{"formula": "hexagonal Cu1 In1 Y1", "sg": "P-62m", "xc": "DFT-r2SCAN", "phonon energy ħω below which 50% of the resistivity ρ(77 K) arises [meV]": 11}
{"formula": "tetragonal Co2 Hf1 Si2", "sg": "I4/mmm", "xc": "PBEsol + SOC", "phonon energy ħω below which 50% of the resistivity ρ(77 K) arises [meV]": 14}
{"formula": "SrPd2Ge2", "sg": "I4/mmm", "xc": "DFT-r2SCAN", "phonon energy ħω below which 50% of the resistivity ρ(77 K) arises [meV]": 6.8}
{"formula": "La2Ru3RhSi4", "sg": "P-4m2", "xc": "DFT-r2SCAN", "phonon energy ħω below which 50% of the resistivity ρ(77 K) arises [meV]": 13}
{"formula": "hexagonal La1 Pt5", "sg": "P6/mmm", "xc": "PBEsol + SOC", "phonon energy ħω below which 50% of the resistivity ρ(77 K) arises [meV]": 9.3}
{"formula": "hexagonal Cu2 Th1", "sg": "P6/mmm", "xc": "PBEsol + SOC", "phonon energy ħω below which 50% of the resistivity ρ(77 K) arises [meV]": 10}
{"formula": "orthorhombic Ge1 Ti1", "sg": "Cmcm", "xc": "DFT-r2SCAN", "phonon energy ħω below which 50% of the resistivity ρ(77 K) arises [meV]": 16}
{"formula": "Y3RhIn5", "sg": "P-62m", "xc": "DFT-r2SCAN", "phonon energy ħω below which 50% of the resistivity ρ(77 K) arises [meV]": 12}
{"formula": "pyrite-type PdSb2", "xc": "PBEsol + SOC", "phonon energy ħω below which 50% of the resistivity ρ(77 K) arises [meV]": 10}
{"formula": "ScAg2In", "sg": "Fm-3m", "xc": "DFT-r2SCAN", "phonon energy ħω below which 50% of the resistivity ρ(77 K) arises [meV]": 6.8}
{"formula": "cubic Bi3 Sr1", "sg": "Pm-3m", "xc": "DFT-r2SCAN", "phonon energy ħω below which 50% of the resistivity ρ(77 K) arises [meV]": 3.8}
{"formula": "AlB2-type BaGa2", "sg": "P6/mmm", "xc": "DFT-r2SCAN", "phonon energy ħω below which 50% of the resistivity ρ(77 K) arises [meV]": 9.6}
{"formula": "cubic B1 Rh3 Sc1", "sg": "Pm-3m", "xc": "DFT-r2SCAN", "phonon energy ħω below which 50% of the resistivity ρ(77 K) arises [meV]": 15}
{"formula": "cubic In7 Pt3", "sg": "Im-3m", "xc": "PBEsol + SOC", "phonon energy ħω below which 50% of the resistivity ρ(77 K) arises [meV]": 9.2}
{"formula": "monoclinic Ca2 Ga1 Zn3", "sg": "Cm", "xc": "DFT-r2SCAN", "phonon energy ħω below which 50% of the resistivity ρ(77 K) arises [meV]": 12}
{"formula": "trigonal Hf1 Rh3 Zn2", "sg": "P-3m1", "xc": "PBEsol + SOC", "phonon energy ħω below which 50% of the resistivity ρ(77 K) arises [meV]": 14}
{"formula": "rhombohedral As1 Sc2 Te1", "sg": "R-3m", "xc": "DFT-r2SCAN", "phonon energy ħω below which 50% of the resistivity ρ(77 K) arises [meV]": 17}
{"formula": "hexagonal In1 Pt2 Y1", "sg": "P6_3/mmc", "xc": "DFT-r2SCAN", "phonon energy ħω below which 50% of the resistivity ρ(77 K) arises [meV]": 10}
{"formula": "CaLaPt2", "sg": "Amm2", "xc": "DFT-r2SCAN", "phonon energy ħω below which 50% of the resistivity ρ(77 K) arises [meV]": 9.2}
{"formula": "monoclinic P4 Pd2 Sr3", "sg": "C2/m", "xc": "DFT-r2SCAN", "phonon energy ħω below which 50% of the resistivity ρ(77 K) arises [meV]": 13}
{"formula": "monoclinic ordered W0.25Mo0.75", "sg": "P2/m", "xc": "DFT-r2SCAN", "phonon energy ħω below which 50% of the resistivity ρ(77 K) arises [meV]": 22}
{"formula": "monoclinic ordered W0.75Mo0.25", "sg": "P2/m", "xc": "DFT-r2SCAN", "phonon energy ħω below which 50% of the resistivity ρ(77 K) arises [meV]": 20}
{"formula": "hexagonal Ni3Sn", "xc": "DFT-r2SCAN", "phonon energy ħω below which 50% of the resistivity ρ(77 K) arises [meV]": 16}
{"formula": "tetragonal Ge3 La1 Os1", "sg": "I4mm", "xc": "PBEsol + SOC", "phonon energy ħω below which 50% of the resistivity ρ(77 K) arises [meV]": 12}